AuSe2 (space group Pma2) by r²SCAN → unscreened plasma frequency 0.60 eV, root-mean-square Fermi velocity 2.78 ×10⁵ m/s, ρ·λ 422 ×10⁻¹⁶ Ω m², smallest principal plasma frequency 0.55 eV, largest principal plasma frequency 0.63 eV, ρλ product along the best axis 399 ×10⁻¹⁶ Ω m²
rhombohedral AuIr2RhLa6 (space group R3) by r²SCAN → unscreened plasma frequency 1.84 eV, root-mean-square Fermi velocity 2.51 ×10⁵ m/s, ρ·λ 38.9 ×10⁻¹⁶ Ω m², smallest principal plasma frequency 1.82 eV, largest principal plasma frequency 1.88 eV, ρλ product along the best axis 38.9 ×10⁻¹⁶ Ω m²
Ti4Sn2CO (space group P-3m1) by r²SCAN → unscreened plasma frequency 4.58 eV, root-mean-square Fermi velocity 4.44 ×10⁵ m/s, ρ·λ 11.2 ×10⁻¹⁶ Ω m², smallest principal plasma frequency 2.85 eV, largest principal plasma frequency 5.24 eV, ρλ product along the best axis 8.49 ×10⁻¹⁶ Ω m²
tetragonal AlIr3V2 (space group P4/mmm) by r²SCAN → unscreened plasma frequency 4.05 eV, root-mean-square Fermi velocity 3.93 ×10⁵ m/s, ρ·λ 14.7 ×10⁻¹⁶ Ω m², smallest principal plasma frequency 4.02 eV, largest principal plasma frequency 4.06 eV, ρλ product along the best axis 13.9 ×10⁻¹⁶ Ω m²
rhombohedral Pt3Cu3Te8 (space group R-3m) by r²SCAN+rVV10 → unscreened plasma frequency 2.78 eV, root-mean-square Fermi velocity 3.68 ×10⁵ m/s, ρ·λ 25.6 ×10⁻¹⁶ Ω m², smallest principal plasma frequency 2.48 eV, largest principal plasma frequency 2.92 eV, ρλ product along the best axis 23.9 ×10⁻¹⁶ Ω m²
hexagonal Ti4GeC2Sb (space group P-6m2) by r²SCAN → unscreened plasma frequency 4.71 eV, root-mean-square Fermi velocity 4.88 ×10⁵ m/s, ρ·λ 11.2 ×10⁻¹⁶ Ω m², smallest principal plasma frequency 2.96 eV, largest principal plasma frequency 5.37 eV, ρλ product along the best axis 8.81 ×10⁻¹⁶ Ω m²
AuZnGe (space group F-43m) by r²SCAN → unscreened plasma frequency 7.21 eV, root-mean-square Fermi velocity 11.7 ×10⁵ m/s, ρ·λ 11.4 ×10⁻¹⁶ Ω m²
AgNiPd2O6 (space group C2/m) by r²SCAN+U → unscreened plasma frequency 0.26 eV, root-mean-square Fermi velocity 1.11 ×10⁵ m/s, ρ·λ 921 ×10⁻¹⁶ Ω m², smallest principal plasma frequency 0.24 eV, largest principal plasma frequency 0.27 eV, ρλ product along the best axis 860 ×10⁻¹⁶ Ω m²
orthorhombic NiTbSi2 (space group Cmcm) by r²SCAN → unscreened plasma frequency 4.75 eV, root-mean-square Fermi velocity 6.26 ×10⁵ m/s, ρ·λ 14.6 ×10⁻¹⁶ Ω m², smallest principal plasma frequency 3.84 eV, largest principal plasma frequency 5.19 eV, ρλ product along the best axis 12.5 ×10⁻¹⁶ Ω m²
tetragonal GaAu2BaGe (space group P4/nmm) by r²SCAN → unscreened plasma frequency 4.27 eV, root-mean-square Fermi velocity 5.77 ×10⁵ m/s, ρ·λ 17.9 ×10⁻¹⁶ Ω m², smallest principal plasma frequency 2.52 eV, largest principal plasma frequency 4.92 eV, ρλ product along the best axis 13.4 ×10⁻¹⁶ Ω m²
hexagonal Tl2Pt3 (space group P63/mmc) by r²SCAN → unscreened plasma frequency 1.89 eV, root-mean-square Fermi velocity 5.59 ×10⁵ m/s, ρ·λ 82.3 ×10⁻¹⁶ Ω m², smallest principal plasma frequency 1.87 eV, largest principal plasma frequency 1.93 eV, ρλ product along the best axis 76.8 ×10⁻¹⁶ Ω m²
orthorhombic AuSb2As (space group Pmm2) by r²SCAN → unscreened plasma frequency 6.97 eV, root-mean-square Fermi velocity 12.0 ×10⁵ m/s, ρ·λ 12.6 ×10⁻¹⁶ Ω m², smallest principal plasma frequency 6.27 eV, largest principal plasma frequency 7.63 eV, ρλ product along the best axis 11.1 ×10⁻¹⁶ Ω m²
tetragonal GaAg4Y5 (space group P4/mmm) by r²SCAN → unscreened plasma frequency 3.79 eV, root-mean-square Fermi velocity 4.69 ×10⁵ m/s, ρ·λ 17.1 ×10⁻¹⁶ Ω m², smallest principal plasma frequency 2.93 eV, largest principal plasma frequency 4.15 eV, ρλ product along the best axis 14.6 ×10⁻¹⁶ Ω m²
ScAg2Zn9 (space group R-3m) by r²SCAN → unscreened plasma frequency 3.45 eV, root-mean-square Fermi velocity 5.71 ×10⁵ m/s, ρ·λ 24.9 ×10⁻¹⁶ Ω m², smallest principal plasma frequency 3.40 eV, largest principal plasma frequency 3.48 eV, ρλ product along the best axis 24.1 ×10⁻¹⁶ Ω m²
orthorhombic CaSr2Ba2 (space group Immm) by r²SCAN → unscreened plasma frequency 1.28 eV, root-mean-square Fermi velocity 3.03 ×10⁵ m/s, ρ·λ 99.0 ×10⁻¹⁶ Ω m², smallest principal plasma frequency 1.03 eV, largest principal plasma frequency 1.44 eV, ρλ product along the best axis 80.5 ×10⁻¹⁶ Ω m²
orthorhombic InRh2Sc6 (space group Immm) by r²SCAN → unscreened plasma frequency 1.56 eV, root-mean-square Fermi velocity 1.39 ×10⁵ m/s, ρ·λ 31.8 ×10⁻¹⁶ Ω m², smallest principal plasma frequency 1.27 eV, largest principal plasma frequency 1.73 eV, ρλ product along the best axis 25.6 ×10⁻¹⁶ Ω m²